Computed values

With RPBE//rev-vdW-DF2, we obtain for the reaction MoCp(CO)* → Mo(Cp)* + CO* on Mo(110) (remark: this method puts whole depositions too far uphill; close to its periodic image, so may depend on the cell's size) a ΔE_rxn (species adsorbed separately) of 0.38 eV.
Calculations on the reaction HCOOH → O2CH* + H* (by O-H scission) on bare (0001) face of ruthenium (1.01 nm² cell) with optB88-vdW//r2SCAN+rVV10 (remark: not checked against measurements) yield a reaction energy before product desorption, relative to the separated reactants of -1.82 eV.
Calculations on the reaction Ga(C2H5)3(g) → Ga(C2H5)2* + C2H5* (dissociative adsorption) at the two atoms of one dimer (bare Si and bare Si) on Si(001)-(2×1):Cl surface, apart from the reacting sites (2.36 nm² cell) with rev-vdW-DF2//r2SCAN+rVV10 (remark: not checked against measurements) yield a ΔE_rxn from the separated reactants to the product of -2.77 eV.
With optB88-vdW//rev-vdW-DF2, we obtain for the elementary step BN(C(CH3)(NCH3))(CH3)* → B* + Me-amd* over Ir(111) (Me-amd: N,N'-dimethylacetamidinate) (remark: not checked against measurements) a ΔE_rxn (species adsorbed separately) of 0.88 eV.
Calculations on the reaction [C3H7O]* + HfCl4 → Cl* + [C3H7O]HfCl3 at a full inhibitor layer of isopropanol (bound by iPrOH → C3H7O* + ½ H2; 4.0 per nm²) on bare (110) face of tungsten (1.48 nm² cell) with r2SCAN+rVV10 (remark: not checked against measurements) yield a reaction energy before product desorption, relative to the separated reactants of -1.03 eV.
With RPBE//r2SCAN+rVV10, we obtain for the reaction GeCl2(g) → GeCl2* (addition to dangling bonds; the Ge atom bridges the two sites) at two bonded surface atoms (bare Ge and bare Ge) on H-covered Si(110) surface, apart from the reacting sites (1.25 nm² cell) (remark: not checked against measurements) a ΔE_rxn from the separated reactants to the product of -0.08 eV.
Calculations on surface decomposition of MoOBr* to MoBr* + O* on the Si termination of tetragonal-phase MoSi2(112) with optB88-vdW//rev-vdW-DF2 (remark: this method puts whole depositions too far uphill) yield a ΔE_rxn (species adsorbed separately) of -0.07 eV.
With ωB97M-V//r2SCAN+rVV10, we obtain for the reaction O-H* + Hf(NMe2)4 → O-Hf(NMe2)3* + HNMe2 (Hf(NMe2)4 = tetrakis(dimethylamido)hafnium) at a full inhibitor layer of pivalic acid (bound by tBuCOOH + OH* → C5H9O2* + H2O; 2.8 per nm²) on amorphous SiO2 with 4.1 OH per nm² (1.45 nm² cell) (remark: not checked against measurements; one patch of a glass that a learned potential made; the slab has a lower form) a reaction energy before product desorption, relative to the separated reactants of -1.11 eV and a ΔE_r for non-interacting reactants going to non-interacting products of -1.56 eV.
With RPBE//rev-vdW-DF2, we obtain for the reaction Ir(C2H5)(CO)3* → Ir(C2H4)(CO)3* + H* on Al/Ir-terminated IrAl(110) (remark: this method puts whole depositions too far uphill) a ΔE_rxn (species adsorbed separately) of -0.13 eV.
Calculations on the reaction HfCl4 → HfCl3* + Cl* at a full inhibitor layer of acetic acid (bound by AcOH → C2H3O2* + ½ H2; 6.8 per nm²) on bare Co(0001) (1.47 nm² cell) with rev-vdW-DF2//r2SCAN+rVV10 (remark: not checked against measurements; the inhibitors move aside, over an unknown barrier) yield a reaction energy before product desorption, relative to the separated reactants of -0.93 eV.
Calculations on AlH(CH3)Cl* dissociation to Al(CH3)Cl* + H* on the Al3Sc(111) surface exposing both Al and Sc with rev-vdW-DF2 (remark: this method puts whole depositions too far uphill) yield a ΔE_rxn (species adsorbed separately) of -0.40 eV.
With rev-vdW-DF2//r2SCAN+rVV10, we obtain for the reaction EtI → C2H4I* + H* (by C-H scission; EtI = iodoethane) on bare (111) face of copper (0.88 nm² cell) (remark: not checked against measurements) a reaction energy with the products still adsorbed and the surface annealed, referenced to the separated reactants of 0.07 eV.
Calculations on the ligand transfer F* + BCl3 → Cl* + BFCl2, which hands Cl to a top Hf atom (originally bonded to 5 F and 3 O; already with 2 Cl in place of as many F; already 2.8 Å from its original site) on m-HfO2(-111) fluorinated to 18.3 F per nm² (1.31 nm² cell) with r2SCAN+rVV10 (remark: not checked against measurements; other bonds change too; the starting surface has a lower form; the surface is metastable, as it has a lower form) yield an energy change of reaction, separated reactants to products after desorption of -0.30 eV, an energy of the adsorbed product state with respect to the separated reactants of -1.41 eV and an E_des of the gaseous product of 1.11 eV.
With optB88-vdW//rev-vdW-DF2, we obtain for Br loss from CH3Br* to give CH3* and Br* on the N-terminated (10-11) facet of epsilon-TaN (remark: not checked against measurements) a ΔE_rxn (species adsorbed separately) of -2.46 eV.
Calculations on the reaction SiOC(CH3)(CHC(CH3)(O))* → acac* + Si* on Si-terminated PtSi(011) (axes b < a < c) (acac: acetylacetonate) with rev-vdW-DF2 (remark: not checked against measurements) yield a ΔE_rxn (species adsorbed separately) of 0.41 eV.
With rev-vdW-DF2 on r2SCAN+rVV10 geometries, we obtain for the reaction Ge-S + H2O → Ge-OH + H-S of one molecule with one Ge-S bond in non-crystalline GeS2 (at one 2.15 Å bond picked for a low transition state, with the attacked Ge bonded to 3 S, and the leaving S to 2 Ge at an angle of 105° to the bond) (remark: the same calculation in r2SCAN+rVV10 missed its lab check on reaction energies; a learned potential made the glass; the attacked bond doesn't fully break) an energy of reaction from the separated gas molecule and glass, negative when energetically favored of -0.65 eV.
With rev-vdW-DF2, we obtain for the dissociation of adsorbed Al(N(CH3)3) into adsorbed Al and adsorbed N(CH3)3 on the Al-terminated RuAl(100) surface (remark: this method puts whole depositions too far uphill) a ΔE_rxn (species adsorbed separately) of -0.47 eV.
Calculations on SiCl2I_ad → SiCl2_ad + I_ad on IrSi (011) (Si-terminated, axes b < a < c) with optB88-vdW//rev-vdW-DF2 (remark: not checked against measurements) yield a ΔE_rxn (species adsorbed separately) of -0.61 eV.
With optB88-vdW//rev-vdW-DF2, we obtain for RhCl(CO)* dissociation to Rh(CO)* + Cl* on the RhAl(110) surface exposing both Al and Rh (remark: this method puts whole depositions too far uphill) a ΔE_rxn (species adsorbed separately) of 0.29 eV.
Calculations on the etch step *AlF2 + HF(g) → *AlF2-F + H (on 1 O) (HF splitting its H-F bond; once the site has reacted with 2 HF) on clean α-Al2O3(0001) (1.37 nm² cell) with rev-vdW-DF2//r2SCAN+rVV10 (remark: not checked against measurements) yield a ΔE from the separated reactants to the product of -3.19 eV.
With optB88-vdW//rev-vdW-DF2, we obtain for the reaction Al(CH3CH(CH2)CH3)2* → Al(CH3CH(CH2)CH3)* + CH3CH(CH2)CH3* on Al-terminated γ-TiAl(110) (remark: this method puts whole depositions too far uphill) a ΔE_rxn (species adsorbed separately) of -0.12 eV.
With r2SCAN+rVV10//rev-vdW-DF2, we obtain for the surface dissociation step C2H2(ad) → 2 CH(ad) on rhodium(111) (remark: not checked against measurements; the slab's lower magnetic state isn't used) a ΔE_rxn (species adsorbed separately) of -0.57 eV.
With optB88-vdW//r2SCAN+rVV10, we obtain for the reaction N-H* + Ru(tmm)(CO)3 → N-Ru(CO)3(tmm·H)* (Ru(tmm)(CO)3 = tricarbonyl(trimethylenemethane)ruthenium) on a-Si2N2O with NH2, OH and NH surface densities of 1.7, 3.4 and 3.4 nm⁻² (1.18 nm² cell) (remark: not checked against measurements; its edge-sharing tetrahedra may be unusually reactive; one patch of a glass that a learned potential made; the slab has a lower form) a reaction energy before product desorption, relative to the separated reactants of 0.04 eV.
Calculations on the reaction Al-O + HF → Al-F + H-O of one molecule with one Al-O bond in non-crystalline HfAl2O5 (at one 1.88 Å bond picked for a low product, with the attacked Al bonded to 6 O, and the leaving O to 3 Al at angles of 89° and 120° to the bond) with rev-vdW-DF2 on r2SCAN+rVV10 geometries (remark: the same calculation in r2SCAN+rVV10 missed its lab check on reaction energies; a learned potential made the glass; other bonds change too; the search is unsure in glasses with a metal; the molecule falls apart with no barrier; includes a lasting rearrangement of the glass) yield an energy of reaction from the separated gas molecule and glass, negative when energetically favored of -1.34 eV.